Simulation summary

- orthorhombic Br₂HfN₂Zr [Pmm2, no. 25]: PBE+D3(BJ) average high-frequency dielectric constant 5.619, isotropically averaged refractive index n(λ → ∞) 2.370
- trigonal MoSTe₃W [P3m1, no. 156], bromine on the sulfur site, biaxially strained by +2.4% in the ordered crystal's own (0001) plane, 1 out of 4: LDA theoretical energy separation between the highest filled and lowest empty states 0.000 eV
- orthorhombic CHfN₂Ti₂ [Imm2, no. 44], neutral nitrogen vacancy defect (site 2 of 2), 30-atom simulation cell, with respect to the elemental phases: r2SCAN formation enthalpy 3.01 eV
- monoclinic Fe₇Co₆Ni intermetallic [P2/m, no. 10], neutral cobalt on the iron site (site 2 of 4), supercell of 28 atoms: PBE electronic density of states near the Fermi level (within about 0.4 eV) 0.815 states/eV per atom, spin polarization near the Fermi level -61.48 %, total spin magnetic moment of the cell 60.44 Bohr magnetons, highest spin magnetic moment among all atomic sites 2.824 Bohr magnetons
- hexagonal Ti₅Ga₄ intermetallic [P6₃/mcm, no. 193]: PBEsol electronic density of states near the Fermi level (within about 0.4 eV) 1.051 states/eV per atom
- tetragonal hafnium titanate (100) surface [P4̄2₁m, no. 113], t_film = 9.4 Å: LDA CBM depth below vacuum 4.95 eV
- zinc blende iron mononitride (110) surface, t_film = 10.5 Å: PET-OMat-S (machine-learned potential) surface energy 1.38 J/m^2
- monoclinic CdHg₂Zn₂Te₅ (cadmium mercury zinc telluride) [Cm, no. 8], neutral mercury on the zinc site (site 2 of 2), 30-atom simulation cell, with respect to the elemental phases: PBEsol (remark: doubtful: it includes the strain energy of another functional's geometry) formation enthalpy 0.68 eV
- rhombohedral AgAlOSe [R3m, no. 160]: LDA (remark: doubtful) electronic density of states near the Fermi level (within about 0.4 eV) 0.233 states/eV per atom
- hexagonal cadmium telluride (101̄0) surface, t_film = 4.0 Å: PBEsol+D3(BJ) CBM depth below vacuum 3.77 eV; vs measured: CdTe (zinc blende, F-43m): electron affinity 4.3 eV
- 15R-silicon carbide: HSE06@PBE theoretical largest energy gap near the Fermi level 2.895 eV, theoretical energy separation between the highest filled and lowest empty states 2.895 eV; vs measured: band gap 3.0 eV (15R, indirect)
- tetragonal Ni₂TlS₂ (nickel thallium sulfide) [I4/mmm, no. 139]: LDA electronic density of states near the Fermi level (within about 0.2 eV) 0.885 states/eV per atom
- orthorhombic CaBi₂ intermetallic [Cmcm, no. 63], (001) facet, t_film = 6.8 Å: PBEsol mean nearest-neighbour (NN) spacing 3.240 Å, slab thickness d between the centres of the outermost atoms 4.733 Å, shortest interatomic contact 3.102 Å
- triclinic Cs₂Na₂O₄Si [P1̄, no. 2]: MACE-MPA-0 (machine-learned potential) formation energy from the elements -2.11 eV/atom
- monoclinic HfTi₃Si₄ (hafnium titanium silicide) [Pm, no. 6], aluminum on the silicon site (site 1 of 4), with 25% aluminum: PBEsol electronic density of states near the Fermi level (within about 0.4 eV) 0.496 states/eV per atom
- trigonal NiAl₂ intermetallic [P3̄m1, no. 164]: PBEsol volume 13.5 A^3/atom
- trigonal B₄N₃P (112̄0) surface [P3m1, no. 156], t_film = 4.0 Å: PBEsol mean nearest-neighbour (NN) spacing 1.537 Å, slab thickness d between the centres of the outermost atoms 3.638 Å, shortest interatomic contact 1.425 Å
- monoclinic GaAl₃O₆ (gallium aluminum oxide) [Pm, no. 6]: PBEsol Al–neighbour distance averaged over the 5 closest atoms 1.936 Å
- PdNi2 [P-3m1], (10-10) surface, 4.6 Å film: PBE surface energy 1.80 J/m^2
- Zn2SSe [R3m], neutral Zn interstitial, 28-atom cell, from the pure elements: PBE formation enthalpy 2.90 eV
- orthorhombic NbWMo₂ intermetallic [Cmm2, no. 35], (010) facet, t_film = 9.1 Å: LDA (remark: doubtful: it includes the strain energy of another functional's geometry) surface energy 3.16 J/m^2
- hexagonal Zr₆FeS₂ (zirconium iron sulfide) [P6̄2m, no. 189]: PBEsol electronic density of states near the Fermi level (within about 0.4 eV) 0.810 states/eV per atom
- wurtzite indium nitride (112̄0) surface, t_film = 5.4 Å: PBE surface energy 1.30 J/m^2
- HfZr, (11-20) film, about 10 Å thick, with Ga for the outermost Hf: PBE electronic density of states near the Fermi level (within about 0.2 eV) 1.274 states/eV per atom
- rhombohedral O₆TeY₂ (101̄1) surface [R3̄, no. 148], t_film = 14.7 Å: HSE06@PBE ionization potential 7.33 eV
- rhombohedral InGa₃O₆ (indium gallium oxide) [R3, no. 146], silicon on the indium site, 1 out of 4: PBEsol substitutional energy -1.13 eV
- monoclinic In₃Al₂GaN₆ (indium aluminum gallium nitride) [Cm, no. 8], (010) facet, t_film = 10.0 Å: r2SCAN ionization potential 5.28 eV
- trigonal LiBaP (lithium barium phosphide) [P31m, no. 157], germanium on the phosphorus site (next to 3 Ba and 6 Li), 1 out of 9: MACE-MPA-0 (machine-learned potential) substitutional energy 1.29 eV
- orthorhombic vanadium(III) oxybromide [Pmmn, no. 59], isolated sheet, 1-layer-thick film: r2SCAN+rVV10 ionization potential 5.43 eV
- Ca2SnPCl3 [P4/mmm]: PBE electronic density of states near the Fermi level (within about 0.4 eV) 0.113 states/eV per atom
- HfZrN2 [P-6m2], (11-20) surface, 4.7 Å film: optB88-vdW electronic density of states near the Fermi level (within about 0.2 eV) 0.642 states/eV per atom
- monoclinic GeRu₂Si [P2₁, no. 4]: MACE-MPA-0 (machine-learned potential) volume 13.9 A^3/atom